crystal & symmetry & system & functional & volume per atom [Å3/atom] \\
\hline
Ti3GaB & Pm-3m & - & mBEEF & 15.1 \\
orthorhombic Al₃InP₄ & Amm2, No. 38 & at 6 GPa & GFN1-xTB (tight binding) & 21.1 \\
cubic Cu₄PdSc & F-43m, No. 216 & - & PET-OMat-S (machine-learned potential) & 13.8 \\
ZrWSe4 & P2/m & - & rVV10 & 23.2 \\
hexagonal SiSn & P6₃mc, No. 186 & +1% biaxial strain in the (0001) plane & r²SCANh & 27.4 \\
tetragonal Ga₃Al₃Ni₄V₂ & I4/mmm, No. 139 & - & SG4 & 12.5 \\
MgC2 & P42/mnm & +0.8% biaxial strain in the (110) plane & r2SCAN & 12.9 \\
tetragonal V₂ZrScP₂ & I4mm, No. 107 & - & r²SCAN+SOC & 15.3 \\